Calculated properties

compound & space group & system & theory & remark & result \\
\hline
loss of H⁻ from gaseous RhH(PF3)⁻ to give Rh(PF3) & - & - & ωB97M-V//ωB97X-D3(BJ) & not checked against measurements & fragmentation energy at 0 K 3.35 eV \\
amorphous SiO2 with a methylated surface, used as a model of SiOCH, having 2.8 Si-CH3 and 1.4 OH per square nanometer & - & reaction O-H* + Ru(cymene)(chd) → O-Ru(chd)(cymene·H)* (Ru(cymene)(chd) = (1,3-cyclohexadiene)(p-cymene)ruthenium) at a full inhibitor layer of acetic acid (bound by AcOH + OH* → C2H3O2* + H2O; 0.7 per nm²), in-plane cell area 1.45 nm² & optB88-vdW//r2SCAN+rVV10 & not checked against measurements; one patch of a glass that a learned potential made; the slab may have a lower form & reaction energy before product desorption, relative to the separated reactants 0.21 eV \\
the reaction Ru(tmm)* → Ru* + tmm* on Ru/Si-terminated CsCl-type RuSi(110) & - & tmm: trimethylenemethane & r2SCAN+rVV10//rev-vdW-DF2 & the same calculation in rev-vdW-DF2 missed its lab check & energy barrier for the surface reaction from the adsorbed initial state 1.97 eV \\
SrCu2Ga & R-3m & monocrystalline with (10-10) top facet, current flow along [-12-10], zero surface specularity & r2SCAN + a Boltzmann size-effect model & not checked against measurements; its bulk resistivity comes from a calculation that missed its lab check & 295 K resistivity of a 5 nm-thick film 21.0 uOhm cm; 295 K resistivity of a 10 nm-thick film 15.5 uOhm cm; 295 K resistivity of a 20 nm-thick film 12.6 uOhm cm \\
amorphous indium gallium zinc oxide (In:Ga:Zn = 2:1:1 in atomic ratio) with interstitial fluorine & - & mean over sites, Fermi level at the conduction band minimum, against ½F2 & HSE06 & a learned potential made the glass; not checked against measurements & E_f (q = -1) -2.94 eV \\
clean (111) surface of copper & - & band of the skeletal bend at CH bonded to two C (mixed with the bend of CH bonded to two C and Cu; C-C stretch of CH bonded to two C; the 2nd highest in wavenumber of 5 such; one mode per cell) at the reacting site after the step aniline → NHPh* + H* (aniline dissociates at a bond to H), 0.9 nm² per periodic cell & rev-vdW-DF2 & not checked against measurements; the product may have lower forms & infrared intensity per cell for polarization perpendicular to the surface 1.1 km/mol \\
aqueous cleavage of the As-O bond of As(OH)2-OAs(OH)2 (a cluster model of the native oxide of a III-V compound of As) by acid hydrolysis with H3O⁺ & - & 1 M etchant, 3 more waters treated explicitly, associative channel & ωB97M-V/C-PCM//B3LYP-D4 & this method missed its lab check; probably too high, as the hydronium must stay beside the bond & maximum Gibbs energy rise from the reactants or any minimum to a later transition state at 25 °C 82.7 kJ mol⁻¹; log10 of the per-bond transition state theory rate in s⁻¹ at 25 °C in 1 M etchant -1.7 \\
pseudomorphic Nb/Pt(110) & - & 1 ML coverage & r2SCAN+rVV10 & the program warned about an electronic state; the slab's magnetism may be an artefact & work function (WF) 3.74 eV; shortest bond from the contact layer to a substrate Pt atom 2.64 Å; net atomic charge from Bader analysis, per first-layer atom 1.05 e; layer-resolved Hirshfeld spin moment per atom of the top layer, absolute value 0.72 Bohr magnetons; E_d − E_F of the surface layer 0.11 eV \\
WSi2 & I4/mmm & randomly distributed substitutional P on Si sites, 18% of Si sites, equivalent to 12.2 per 100 total lattice sites & r2SCAN on PBEsol geometries & - & rough proportion of the projected density of states (PDOS) at the Fermi energy due to tungsten 68 %; rough proportion of the projected density of states (PDOS) at the Fermi energy due to silicon 23 %; rough proportion of the projected density of states (PDOS) at the Fermi energy due to phosphorus 9 % \\
second transition state in the aqueous cleavage of the Si-O bond of Si(OH)3-OSiH3 (a cluster model of SiO2) by acid hydrolysis with H3O⁺ & - & 3 further explicit waters, etchant at 1 mol/L, associative path; at this point: Si-O breaks and H transfer & B3LYP-D4/C-PCM & - & distance between the central Si and the leaving O 1.963 Å; absolute value of the imaginary frequency 476 cm-1 \\
HCl adsorbed on Al-terminated Al3Ti(110) & - & - & optB88-vdW//rev-vdW-DF2 & the same calculation in rev-vdW-DF2 missed its lab check & surface binding energy of the adsorbate, E_b (negative if bound) -0.27 eV \\
SiHMe3 adsorbed on bare Co(0001) & - & coverage 1.19 per nm², reacted: split into SiC3H9 (on Co) and H (on Co), 1 Si-H bond opened & vdW-DF2 & the same calculation in r2SCAN+rVV10 missed its lab check; other products may be lower & reactive chemisorption energy, gas-phase reference (negative = exothermic) -0.48 eV \\